{"compound": "Ti3NbFe", "space_group": "C2/m", "system": "at 6 GPa", "method": "PBEsol", "V/N [Å³ per atom]": 14.4}
{"compound": "orthorhombic Mn4Pt2CuAu", "space_group": "C222, No. 21", "method": "HSE06", "computed E_g [eV]": 0.00}
{"compound": "PbCd4Se5", "space_group": "Imm2", "system": "-1.5% uniaxial strain along [001]", "method": "HSE06", "computed E_g [eV]": 1.93}
{"compound": "orthorhombic Fe2Ir5", "space_group": "Immm, No. 71", "method": "MACE-MPA-0 (machine-learned potential)", "remark": "not the ground state; without LO-TO splitting", "highest-frequency Γ mode without LO–TO splitting [cm^-1]": 211}
{"compound": "cubic Al2Ti2O7", "space_group": "Fd-3m, No. 227", "method": "rSCAN", "remark": "doubtful: it includes the strain energy of another functional's geometry", "formation energy per atom [eV atom⁻¹]": -2.84}
{"compound": "trigonal Co3CuInSn", "space_group": "P3m1, No. 156", "method": "r2SCAN-L", "mean density of states in a window of roughly ±0.2 eV centred on E_F [states/eV per atom]": 0.622}
{"compound": "orthorhombic La3LuCo4Sn2", "space_group": "Amm2, No. 38", "method": "PBEsol", "magnetic moment per atom [μ_B/atom]": 0.12}
{"compound": "orthorhombic V3CP", "space_group": "Cmcm, No. 63", "method": "PBEsol+DMFT", "largest long-lived d-shell local moment in the paramagnetic state [Bohr magnetons]": 0.155, "maximum instantaneous local moment of a d shell [Bohr magnetons]": 1.817, "m*/m_band": 1.234}
{"compound": "triclinic Rb2Sb2TeSe3", "space_group": "P1, No. 1", "method": "mTASK", "direction-averaged hole mass m_h (harmonic mean) [m_e]": 2.758}
{"compound": "CH3BrClF", "space_group": "Pnma", "method": "rVV10", "direction-averaged hole mass m_h (harmonic mean) [m_e]": 1.625}
{"compound": "orthorhombic CuO", "space_group": "Cmce, No. 64", "system": "ε_[100] = +1%, uniaxial", "method": "r2SCAN", "unit-cell parameter a [Å]": 3.931, "cell length b [Å]": 5.361, "lattice constant c [Å]": 7.794, "ρ_calc [g/cm3]": 6.434, "average nearest-neighbor distance ⟨d_NN⟩ [Å]": 1.952, "shortest O–X distance (X in the first shell) [Å]": 1.952, "measured": "unstrained CuO (tenorite, C2/c): density 6.4 g/cm³"}
{"compound": "Hf3Mn2Ag", "space_group": "P4/mmm", "system": "at 15 GPa", "method": "SevenNet-l3i5 (machine-learned potential)", "V/N [Å³ per atom]": 16.0}
{"compound": "monoclinic C3H3BrN2O3", "space_group": "P2_1/m, No. 11", "system": "-0.5% (001) biaxial strain", "method": "r2SCAN+rVV10", "V/N [Å³ per atom]": 11.3}
{"compound": "YWO4", "space_group": "I41/a", "system": "at 12 GPa", "method": "r2SCAN", "mean density of states in a window of roughly ±0.4 eV centred on E_F [states/eV per atom]": 0.575}
{"compound": "tetragonal Pt4CoNi5", "space_group": "P4/mmm, No. 123", "method": "r2SCAN", "V/N [Å³ per atom]": 12.7}
{"compound": "monoclinic Ga2Sc3N5", "space_group": "C2/m, No. 12", "method": "SevenNet-l3i5 (machine-learned potential)", "VRH shear modulus G [GPa]": 110.7, "Hill-averaged Young's modulus [GPa]": 282.1, "Poisson's ratio (Voigt–Reuss–Hill average)": 0.274, "polycrystalline longitudinal sound velocity [km s⁻¹]": 8.270, "transverse sound velocity v_t of the polycrystalline aggregate [km s⁻¹]": 4.612, "Θ_D (elastic) [K]": 687.7}
{"compound": "orthorhombic NbRu4Al3", "space_group": "Cmmm, No. 65", "system": "+1.6% (100) biaxial strain", "method": "r2SCAN", "unit-cell parameter a [Å]": 5.968, "cell length b [Å]": 12.25, "lattice constant c [Å]": 3.109, "ρ_calc [g/cm3]": 8.447, "average nearest-neighbor distance ⟨d_NN⟩ [Å]": 2.630, "shortest Nb–X distance (X in the first shell) [Å]": 2.678}
{"compound": "monoclinic RuO4", "space_group": "C2/c, No. 15", "system": "-2% (001) biaxial strain", "method": "rev-vdW-DF2", "strain energy [meV/atom]": 1.776, "avg. in-plane stress (+ = tension) [GPa]": -0.665}
{"compound": "tetragonal La4Ni6Au2SiGe7", "space_group": "I-42m, No. 121", "system": "-1% (001) biaxial strain", "method": "HSE06", "computed E_g [eV]": 0.00}
{"compound": "Sr6Ca6SnSi5", "space_group": "P-6", "system": "-1.5% biaxial strain in the (0001) plane", "method": "PBE0", "computed smallest direct gap [eV]": 1.075}
{"compound": "rhombohedral CBrAs", "space_group": "R3m, No. 160", "method": "r2SCAN+rVV10", "direction-averaged hole mass m_h (harmonic mean) [m_e]": 1.003}
{"compound": "tetragonal Sc3CoCu2", "space_group": "P4/mmm, No. 123", "method": "MGGAC", "magnetic moment per atom [μ_B/atom]": 0.09}
{"compound": "orthorhombic CuZn2AlTe4", "space_group": "Fmm2, No. 42", "method": "r2SCAN0", "computed E_g [eV]": 3.09}
{"compound": "K2LiGaF6", "space_group": "Fm-3m", "method": "PBEsol", "V/N [Å³ per atom]": 12.6}
{"compound": "trigonal Pb3Sn3SSe5", "space_group": "P3m1, No. 156", "method": "TPSS", "remark": "doubtful: it includes the strain energy of another functional's geometry", "formation energy per atom [eV atom⁻¹]": -0.54}
{"compound": "rhombohedral Li3CuF6", "space_group": "R3, No. 146", "method": "MVS", "remark": "doubtful: the cells may be in different spin or electronic states, so their differences needn't come from the stated change", "magnetic moment per atom [μ_B/atom]": 0.20}
{"compound": "C7H5NS5", "space_group": "P-1", "method": "HISS", "computed E_g [eV]": 1.98}
{"compound": "tetragonal YAg2In2", "space_group": "I4/mmm, No. 139", "method": "PET-MAD-S 1.6 (machine-learned potential)", "remark": "without LO-TO splitting", "highest-frequency Γ mode without LO–TO splitting [cm^-1]": 211}
{"compound": "Pb2Zn3S2Se3", "space_group": "Imm2", "method": "B3LYP", "computed E_g [eV]": 1.23}
{"compound": "MgLaNi2Al2", "space_group": "P-3m1", "system": "on the lattice of MgLaNi2Ga2", "method": "PBEsol", "mean density of states in a window of roughly ±0.2 eV centred on E_F [states/eV per atom]": 0.671}
{"compound": "LiZnCdGaSe4", "space_group": "I-4", "system": "+0.75% biaxial strain in the (110) plane", "method": "PBEsol", "average electron effective mass [m_e]": 0.14}
{"compound": "Cu2MnTiS4", "space_group": "Fmm2", "system": "on the lattice of Cu2MnZrS4", "method": "HISS", "remark": "doubtful", "direction-averaged hole mass m_h (harmonic mean) [m_e]": 2.497}